{"formula": "tetragonal Ba₄Sr₄Ca₅", "sg": "#87", "xc": "r²SCAN", "elastic constant C11 [GPa]": 19.9, "elastic constant C12 [GPa]": 6.0, "elastic constant C13 [GPa]": 9.7, "elastic constant C33 [GPa]": 18.0, "elastic constant C44 [GPa]": 11.2, "elastic constant C66 [GPa]": 1.2}
{"formula": "orthorhombic Rb₃Bi₅Cu₂S₁₀", "sg": "#58", "xc": "r2SCAN with spin–orbit coupling", "band gap Eg including spin-orbit coupling (r2SCAN) [eV]": 0.36}
{"formula": "orthorhombic La₃FeO₇", "sg": "#63", "xc": "r2SCAN+U", "average Bader volume of La [Å³]": 18.0, "average Bader volume of Fe [Å³]": 6.6, "average Bader volume of O [Å³]": 13.4}
{"formula": "monoclinic Nb₂V₅Mo₅", "sg": "#12", "xc": "r²SCAN", "electric field gradient Vzz at Nb [×10²¹ V/m²]": 1.75, "ηQ(Nb)": 0.83, "absolute value of eQV_zz/h at the niobium nucleus [MHz]": 13.6, "highest Nb NQR frequency [MHz]": 2.13}
{"formula": "orthorhombic La₃Ag₄Sn₂Ge₂", "sg": "#71", "xc": "r²SCAN", "number of 4p electrons per germanium atom in filled states": 3.0, "barycentre of the filled part of the Ge 4p band referenced to the Fermi energy [eV]": -2.27}
{"formula": "Fe4NiPt5", "sg": "P4/mmm", "xc": "r²SCAN", "net magnetization [T]": 1.31, "spin polarization at the Fermi level [%]": -64}
{"formula": "monoclinic K₄MgZnSn₂", "sg": "#12", "xc": "HSE", "calculated E_gap [eV]": 0.53}
{"formula": "C15 ScNi₂", "xc": "r²SCAN", "average Bader volume of Sc [Å³]": 10.7, "average Bader volume of Ni [Å³]": 14.7}
{"formula": "CaCu4Zn4", "sg": "I4/m", "xc": "r²SCAN", "⟨q_Bader⟩(Ca) [e]": 1.44, "⟨q_Bader⟩(Cu) [e]": -0.26, "⟨q_Bader⟩(Zn) [e]": -0.10}
{"formula": "orthorhombic BaH₂At", "sg": "#69", "xc": "r2SCAN+rVV10", "m*e (∥ layers) [mₑ]": 0.43, "electron DOS effective mass [mₑ]": 0.98, "CB effective density of states at 300 K [per cm³]": 2.4e+19, "energy offset of the second conduction band from the first [eV]": 0.52, "effective mass of a hole (m*h) [mₑ]": 0.80, "in-plane effective mass of holes [mₑ]": 2.7}
{"formula": "orthorhombic RbZnNpTe₃", "sg": "#63", "xc": "r2SCAN+rVV10", "site-projected magnetic moment of Np [Bohr magnetons]": 3.84}
{"formula": "monoclinic Zn₃SeS₂", "sg": "#9", "xc": "r²SCAN", "mh* (⊥ ab plane) [mₑ]": 0.50, "hole eff. mass (b direction) [mₑ]": 1.0, "a-axis hole mass mh,a [mₑ]": 1.0}
{"formula": "rhombohedral CaZrBi₂", "sg": "#166", "xc": "r2SCAN+rVV10", "ε2^inter(3 eV)": 11, "ε2^inter(5 eV)": 9.9}
{"formula": "monoclinic Sr₂P₂S₆", "sg": "#14", "xc": "r2SCAN shifted to the HSE06 gap", "energy at which direct absorption first reaches 1 per micrometre [eV]": 4.45, "calculated absorption onset energy minus bandgap [eV]": 0.17, "energy at which direct absorption first reaches 10 per micrometre [eV]": 4.64, "coefficient of direct absorption for 589 nm light [per μm]": 0.00, "maximum theoretical PV efficiency for a 0.5-micrometer-thick absorber (direct absorption only) [%]": 0.0}
{"formula": "tetragonal BaAg₂Zn₂", "sg": "#139", "xc": "r²SCAN", "G [GPa]": 14.9, "Young's modulus [GPa]": 40.7, "lateral contraction ratio ν": 0.37, "crystal density [g/cm³]": 6.94, "bulk modulus [GPa]": 50.8, "universal anisotropy index (5G_V/GR + KV/KR − 6)": 2.2}
{"formula": "In3UI2Br6", "sg": "C2/m", "xc": "HSE", "calculated E_gap [eV]": 0.53}
{"formula": "triclinic LiMgInMo₃O₁₂", "sg": "#2", "xc": "HSE", "calculated Eg (direct) [eV]": 4.78, "calculated electronic band gap Eg with SOC included [eV]": 4.78}
{"formula": "monoclinic LaCuAg₂", "sg": "#15", "xc": "r²SCAN", "spectral width of the indefinite-permittivity range [eV]": 0.00, "average interband contribution to Im(ε) in the 800–2500 nm range": 31}
{"formula": "trigonal KAgCeCl₆", "sg": "#163", "xc": "r2SCAN+rVV10 shifted to the HSE06 gap", "calculated absorption onset energy minus bandgap [eV]": 0.11, "energy at which direct absorption first reaches 10 per micrometre [eV]": 2.24, "coefficient of direct absorption for 589 nm light [per μm]": 0.56, "maximum theoretical PV efficiency for a 0.5-micrometer-thick absorber (direct absorption only) [%]": 12.7}
{"formula": "Sr4TaVO8", "sg": "Cmmm", "xc": "r2SCAN+U shifted to the HSE06 gap", "energy at which direct absorption first reaches 1 per micrometre [eV]": 3.91, "calculated absorption onset energy minus bandgap [eV]": 1.24, "energy at which direct absorption first reaches 10 per micrometre [eV]": 4.24, "coefficient of direct absorption for 589 nm light [per μm]": 0.00, "maximum theoretical PV efficiency for a 0.5-micrometer-thick absorber (direct absorption only) [%]": 1.3}
{"formula": "rhombohedral BaYMg₂Au₄", "sg": "#166", "xc": "r²SCAN", "lightness (L*)": 83, "CIE a*": -5, "yellowness (b*)": 14, "chroma in the CIE L*a*b* colour space": 15}
{"formula": "tetragonal MnFe₂PtN", "sg": "#123", "xc": "r²SCAN", "bare Drude plasma energy [eV]": 3.60, "unscreened plasma energy (minimum over polarisation directions) [eV]": 3.45, "ħω of the lowest plasmon [eV]": 18.89, "solar absorptivity of the opaque material [%]": 48, "luminous transmittance T_lum for a 10 nm thin film [%]": 25, "spectral width of the indefinite-permittivity range [eV]": 0.00}
{"formula": "tetragonal SrMg₉Ga₂", "sg": "#141", "xc": "r²SCAN", "average Bader volume of Sr [Å³]": 23.7, "average Bader volume of Mg [Å³]": 14.2, "average Bader volume of Ga [Å³]": 56.4}
{"formula": "tetragonal RbTlS₂", "sg": "#140", "xc": "r2SCAN with spin–orbit coupling", "spin-orbit-induced spin splitting in the valence band [meV]": 0.00, "VB spin-splitting coefficient α [eV Å]": 0.00, "conduction band spin-splitting energy [meV]": 0.00, "conduction band spin splitting parameter αc [eV Å]": 0.00}